DFT results

[BEEF-vdW] RuPdZnGa (space group Pmmm): volume = 14 Å³ per atom
[DFT (LDA)] Fe3VZr2 (space group R-3m) (remark: doubtful: it relaxed to a cell whose proportions differ from the given one's by over 8%): volume = 14 Å³ per atom